Calculated properties

crystal	space group	system	method	remark	result
MoCoSi	F-43m	(110) surface, 5.9 Å film	DFT (PBEsol)	-	theoretical band gap 0.00 eV
(100)-oriented Mg3Zn2O5 surface	C2/m, no. 12	8.6 Å film	DFT (PBE)	doubtful: it includes the strain energy of another functional's geometry	surface energy 2.90 J/m2
HfTiO4	Pmc21, no. 26	neutral Vac_Hf center, 24-atom cell, from the pure elements	PET-OMat-S (machine-learned potential)	-	formation energy 15.06 eV
MgBeZn2S4	R3m	neutral Zn vacancy (site 1 of 2), 32-atom cell, from the pure elements	PBEsol+D3	doubtful: it includes the strain energy of another functional's geometry	formation energy 4.33 eV
(110)-oriented zinc-blende SnGe surface	-	8.6 Å film, hydrogen-capped	DFT (PBEsol)	-	electron affinity 3.78 eV
BaSr	Cmmm, no. 65	-	DFT (PBE)	-	density of states within about 0.2 eV of the Fermi level 1.109 states/eV per atom; mean Fermi velocity 3.306 10⁵ m/s
Cd2SSe	R-3m, no. 166	neutral Vac_S center, 28-atom cell	PBE+D3	-	density of states within about 0.4 eV of the Fermi level 0.125 states/eV per atom
HfTiGa4	I-4m2	neutral Ti vacancy, 24-atom cell	DFT (PBEsol)	-	mean outward shift of the defect site's first shell of neighbours -0.053 Å; largest shift of a host atom 0.119 Å